r2SCAN meta-GGA gives a Ga atom (bonded to 4 O at 1.84 to 1.89 Å) in amorphous oxide of In and Ga in the atomic ratio 1:1 (defect-free quenched configuration #6) (remark: such values missed their lab check; a learned potential made the glass) a quadrupole coupling C_Q of ⁷¹Ga of 17.5 MHz and a field-gradient asymmetry η of 0.50.
PBEsol on r2SCAN geometries gives Re in solid solution in NTa (P6̄m2, No. 187) (chemical potentials bounded by the elemental phases or spontaneous vacancy formation, competing compounds not considered) (remark: not checked against measurements) an equilibrium activation energy of diffusion as an interstitial, from its most stable site (Ta-rich) of 11.92 eV and an equilibrium activation energy of diffusion as an interstitial, from its most stable site (N-rich) of 14.59 eV.
PBEsol on rescaled r2SCAN geometries predicts that an unsupported (101̄1) film with a thickness of 0.78 nm, made of Si₂Ta (P6₂22, No. 180) (atomic layers: 20, termination: Si on both faces, as-cut spacing to next Si layer: 0.67 Å) (remark: this method missed its lab check on elements' work functions) has a work function of 5.04 eV.
r2SCAN with HSE06 band edges predicts that the B interstitial in ordered Mg₀.₂₅Zn₀.₇₅Se (P4̄3m, No. 215) (ordered alloy, under the most favorable growth conditions for the defect, Δμ_B = 0 eV relative to the elemental phase) (remark: a lower state may be missing; not checked against measurements) has a formation energy with Fermi level at valence band top (charge +2) of 1.72 eV, a formation energy with Fermi level at valence band top (charge +1) of 2.35 eV, a formation energy with Fermi level at valence band top (charge 0) of 4.37 eV, a formation energy with Fermi level at valence band top (charge -1) of 6.70 eV, a formation energy with Fermi level at valence band top (charge -2) of 9.91 eV and a formation energy with Fermi level in mid gap of 3.67 eV.
rev-vdW-DF2 gives CF₃(ads) → CF₂(ads) + F(ads) on the Ir(100) surface (remark: not checked against measurements) a reaction energy (each species adsorbed separately) of -0.39 eV.
RPBE on r2SCAN+rVV10 geometries predicts that an orthorhombic (Pca2_1) Hf₀.₅Zr₀.₅O₂(001) ferroelectric capacitor with Ti-terminated TiN(111) electrodes at zero bias (8 cation planes thick, ordered alloy, rock-salt TiN strained to fit the film, abrupt single-domain model, polarization counted from cubic fluorite, with La in place of all the outermost cations and 1/2 O removed for each outermost cation at its top interface, at the top electrode) (remark: the same calculation in r2SCAN+rVV10 missed its lab check; sensitive to spin; includes any change in the interface's bonding) has a change in the electron barrier on polarization switching (pointing away from the electrode minus toward it) of 0.78 eV.
HSE06 hybrid DFT predicts that interstitial Ru in InAl3P4 (P-43m) (an ordered alloy) (remark: a lower state may be missing; less sure for a partly filled d or f shell; the host's gap may be too narrow; this method missed its lab check) has a transition level above valence band (+2/+1) of 0.72 eV, a transition level below conduction band (+2/+1) of 1.68 eV, a transition level above valence band (+1/0) of 1.25 eV and a transition level below conduction band (+1/0) of 1.15 eV.
GGA-PBEsol predicts that polar Pca2₁ Hf₀.₅Zr₀.₅O₂ with cation-site fractions of 6.25% Y and 3.12% W (zero stress, one Zr₁₅Hf₁₄Y₂WO₆₄ special quasirandom structure (SQS)) (remark: not checked against measurements) has a mean optical permittivity of 5.36.
r2SCAN meta-GGA predicts that an arsenic vacancy with H added, close to the interface between Al₂O₃ and As-terminated In₀.₅Ga₀.₅As(001) (1.1 Å deep in In₀.₅Ga₀.₅As, interface 1, top As-terminated In₀.₅Ga₀.₅As(001)/Al₂O₃ interface) (remark: one site in one model; its depth differs with its charge; not checked against measurements) has a binding energy (positive if bound) relative to a free H atom (charge 0 before and after) of 2.59 eV.
r2SCAN on HSE06 geometries predicts that a complex of Si-site C and Si-site Ti in beta-N₄Si₃ (P6₃/m, No. 176) (charge +1, spin 1/2, about C1 symmetry, nucleus: Si with 4 N at 1.72 to 1.73 Å, 1.72 Å from the atom with the most spin, the lower in isotropic coupling's size of 2 such) has a net spin on the atom (in its Voronoi cell) of 0.007 electrons.
B3LYP-D4/C-PCM with 12 explicit outer waters gives aqueous [WO3(C6H5O)(OH)]²⁻ (trigonal bipyramidal, singlet, ligand bound by 1 phenolic O; ligand, in any protonation state: phenolate) a mean bond length from W to the ligand's phenolic O of 2.154 Å, a mean bond length from W to oxo of 1.785 Å, a mean bond length from W to hydroxide of 1.976 Å, a number of hydrogen bonds donated to the outer waters of 0.00 and a number of hydrogen bonds accepted from the outer waters of 7.
RPBE//r2SCAN+rVV10 gives the etch step (*Si)2(*SiCl)Si• + Cl2(g) → (*Si)2(*SiCl)SiCl + Cl(g) (the dangling bond taking Cl from Cl2) on Si(100)-(2×1), with one Cl on each dimer atom (1.18 nm² cell) (remark: not checked against measurements; a state is metallic, and so sensitive to the k-mesh; the by-product is still bonded) a desorption energy of the gaseous product of 0.50 eV.
HSE06 on r2SCAN geometries gives an O atom (bonded to 3 In and 1 Zn at 1.96 to 2.39 Å) in amorphous In-Ga-Zn oxide (In:Ga:Zn = 1:2:1) (defect-free, quenched sample 8) (remark: such values missed their lab check; a learned potential made the glass; the sign means little, as η is near 1) a quadrupole coupling C_Q of ¹⁷O of -2.35 MHz.
rev-vdW-DF2 gives the reaction Ru(acac)2(CO)2* → Ru(acac)2(CO)* + CO* on Al-terminated RuAl(100) precovered with 11.2 H per nm² (1.61 nm² cell, acac: acetylacetonate) (remark: this method missed its lab check on clean surfaces' barriers) an activation barrier from the adsorbed reactant of 1.05 eV.
transition-state theory on HSE06-D3(BJ)//r2SCAN+rVV10 gives the reaction O-H* + ZnEt2 → O-ZnEt* + C2H6 (first ligand exchange) on hydroxylated rutile SnO2(110), with 4.7 terminal OH and 4.7 bridging OH per nm² (1.29 nm² cell) (remark: r2SCAN+rVV10 missed its lab check on barriers; charge probably enters the slab's conduction band, so it's sensitive to the k-mesh and method; its electronic state is in doubt; sensitive to the slab's thickness; the path was followed in a higher electronic state; the surface has already gained unpaired spins) a log10 of the rate constant of crossing the barrier in s⁻¹ (from the adsorbed state, 100 °C) of 9.0, a log10 of the rate constant of crossing the barrier in s⁻¹ (from the adsorbed state, 200 °C) of 9.7, a log10 of the rate constant of crossing the barrier in s⁻¹ (from the adsorbed state, 300 °C) of 10.2 and a log10 of the rate constant of crossing the barrier in s⁻¹ (from the adsorbed state, 400 °C) of 10.5.
LAK on r2SCAN geometries predicts that an In atom (bonded to 5 O; 3.48 Å from the defect) at an O vacancy holding one H (charge +1; as H on metal; the missing O was bonded to 1 In and 2 Ga; nearest metals Ga at 1.9 Å, Ga at 2.2 Å, In at 2.8 Å, In at 3.4 Å and In at 3.5 Å) in amorphous indium gallium zinc oxide with an atomic ratio of In:Ga:Zn = 3:1:1 (remark: such values missed their lab check, which had only other elements; a learned potential made the glass) has a quadrupole coupling C_Q of ¹¹⁵In of 166 MHz.
r2SCAN meta-GGA gives Pd on Ta's site in amorphous Ru37Ta37N26 (mean over sites) (remark: not checked against measurements; a learned potential made the glass; only 2 sites gave a value) a substitution energy (against bulk Pd and bulk Ta) of 2.00 eV.
LAK with a full core hole on r2SCAN geometries predicts that an O atom (neighbours Ga at 1.83 Å (which has 5 O), In at 2.10 Å (6 O), In at 2.15 Å (5 O)) in a-InGaZnO₄ model prepared by cooling at 3 K/ps (pristine structure from quench run 7, 1 eV line broadening, absolute energy scale set by the measured peak of ZnO) (remark: not checked against measurements; a learned potential made the glass) has a peak cross-section of the O K-edge absorption (1st of 2 peaks) of 0.74 Mb and a peak cross-section of the O K-edge absorption (2nd of 2 peaks) of 0.86 Mb.
HSE06 on r2SCAN geometries predicts that an O atom (bonded to 2 In and 2 Zn; 3.25 Å from the defect) at an O vacancy (charge +2; the missing O was bonded to 1 In, 1 Ga and 2 Zn; nearest metals Zn at 2.2 Å, Ga at 2.3 Å, Zn at 2.4 Å, In at 2.6 Å and Zn at 3.4 Å) in amorphous indium gallium zinc oxide with an atomic ratio of In:Ga:Zn = 2:1:3 (remark: such values missed their lab check; a learned potential made the glass) has a quadrupole coupling C_Q of ¹⁷O of -2.60 MHz.
GGA-PBEsol gives the band of the O-H stretch of weakly hydrogen-bonded OH bonded to Si (the lower in wavenumber of 2 such; 3 modes per cell) at the reacting site before the step O-SiMe3* + Al2Me6 → O-Al2Me5* + SiMe4 (earlier: SiMe3(NMe2) binds at O-H and loses NMe2 as HNMe2) on α-cristobalite SiO2(101) with 4.9 single silanols per nm² (1.6 nm² cell) (remark: not checked against measurements) an infrared intensity (per cell, field normal to the surface) of 39 km/mol.
r2SCAN meta-GGA gives cubic SiC (3C, F-43m) with 6.25% of the silicon atoms replaced by vanadium (3.0×10²¹ cm⁻³) (ordered neutral dopants, r2SCAN lattice parameters of the pristine host, site symmetry -42m, spin-orbit coupling neglected) (remark: not checked against measurements; another form is close in energy, and other methods may prefer it) a mean energy of the minority-spin V d level in the conduction band (above the valence band edge) of 3.40 eV, a bottom of the minority-spin V d level in the conduction band (above the valence band edge) of 2.30 eV, a top of the minority-spin V d level in the conduction band (above the valence band edge) of 4.60 eV, a filling of the minority-spin V d level in the conduction band of 0.0 % and a share on V of the minority-spin V d level in the conduction band of 64 %.
ωB97M-V/SMD//B3LYP-D4 with 12 explicit outer waters gives the aqueous equilibrium [Fe(H2O)6]³⁺ + C6H6NO6³⁻ ⇌ [Fe(C6H6NO6)(H2O)2] + 4 H2O (ligand, in any protonation state: nitrilotriacetate) (remark: this method missed its lab check; the method's mean absolute error on like measurements is 2.5 log units) a log10 of the binding constant at 25 °C of 23.9 and a standard Gibbs energy of reaction at 25 °C of -136.4 kJ/mol.
LAK on r2SCAN geometries gives a Zn atom (bonded to 4 O; 3.35 Å from the defect) at an O vacancy with one H 5.5 Å away (charge +1; as H on metal; the missing O was bonded to 1 In and 2 Ga; the metals nearest to the vacant site are Ga at 1.8 Å, Ga at 2.1 Å, In at 2.3 Å, Ga at 2.8 Å and Ga at 3.3 Å) in amorphous In-Ga-Zn oxide (In:Ga:Zn = 2:3:1) (remark: such values missed their lab check; a learned potential made the glass) a quadrupole coupling C_Q of ⁶⁷Zn of -22.2 MHz.
HSE06 on r2SCAN geometries predicts that a Ga atom (bonded to 4 O at 1.81 to 1.87 Å) (the higher in coupling of 2 such) in amorphous oxide of In and Ga in the atomic ratio 1:5 (defect-free quenched configuration #6) (remark: such values missed their lab check; a learned potential made the glass) has a quadrupole coupling C_Q of ⁷¹Ga of -15.2 MHz.
PBE0-D3(BJ)//ωB97X-D3(BJ) gives the gas-phase abstraction pathway from AlH(CH₃)₂ + F to AlH(CH₂)(CH₃) + HF a reaction enthalpy at 298 K of -149.8 kJ/mol.
r2SCAN on r2SCAN+rVV10 geometries gives the 4-cation-layer rutile (P42/mnm) GeO₂(110) slab in vacuum (double-sided adsorption, 2 HCl per side per (2×1) cell of 36 Å²) (remark: not checked against measurements) a surface energy (mean of both faces, relative to the crystal and free HCl at 0 K) of 0.1 J/m², an energy relative to the bulk rutile (P42/mnm) phase and free HCl at 0 K of 37.6 meV per cation and an energy change from the bare film (per HCl taken up, negative if favorable) of -1.143 eV.
PBEsol on r2SCAN geometries predicts that substitutional Sn on the Zr site in amorphous Ru₅₀Zr₅₀ (avg. over sites) (remark: not checked against measurements; a learned potential made the glass; only 1 site gave a value; sites were chosen for an easy hop of the host's atom) has a binding energy to a neighbouring Zr vacancy (positive if they attract) of 0.23 eV and a barrier to hop into a neighbouring Zr vacancy of 0.36 eV.
HSE06 hybrid DFT predicts that a complex of Ga-site Fe and Ga-site Zn in monoclinic Ga₂O₃ (charge 0, spin 2, on the Ga site with 4 O at a mean 1.84 Å and the Ga site with 6 O at a mean 2.00 Å, about C1 symmetry, nucleus: O with 2 Ga at 1.85 to 1.94 Å and 1 Fe at 1.96 Å, 1.96 Å from the atom with the most spin) has a net p spin on the atom (in its PAW sphere) of 0.118 electrons.
r2SCAN+rVV10//rev-vdW-DF2 predicts that the reaction Ti(N(CH3)2)2Cl2* + Si* → Ti(N(CH3)2)2Cl* + SiCl* on Si-terminated C49-TiSi2(021) (axes a < c < b) (remark: this method puts whole depositions too far uphill) has a reaction energy (each species adsorbed separately) of -0.25 eV.
RPBE//r2SCAN+rVV10 predicts that the ligand transfer F* + AlCl(CH3)2 → Cl* + AlF(CH3)2, which hands Cl to a top Sc atom (originally bonded to 5 F; already with 1 Cl in place of as many F) on ScF3(100) at its fivefold site (1.62 nm² cell) (remark: not checked against measurements) has an energy of the most strongly bound state found (relative to the separated reactants) of -1.05 eV.
HSE06 on r2SCAN+rVV10 geometries gives thulium-doped Hf₀.₅Zr₀.₅O₂ in the polar Pca2_1 phase, Tm on 6.25% of cation sites with compensating V_O on 1.56% of O sites (unstressed, one Hf₁₅Zr₁₅Tm₂O₆₃ SQS, +P to −P along the lowest unconstrained path located, 32 f.u. switched) (remark: not checked against measurements) a switching barrier of 39.2 meV per formula unit.
r2SCAN meta-GGA predicts that an O atom (bonded to 2 In and 2 Zn; 3.76 Å from the defect) at interstitial H (charge +1; as a hydroxyl; nearest metals Zn at 2.3 Å, Zn at 2.4 Å, In at 2.6 Å, In at 2.8 Å and In at 2.9 Å) in amorphous oxide of In and Zn in the atomic ratio 1:3 (remark: such values missed their lab check; a learned potential made the glass; the sign means little, as η is near 1) has a quadrupole coupling C_Q of ¹⁷O of 2.55 MHz and a field-gradient asymmetry η of 0.98.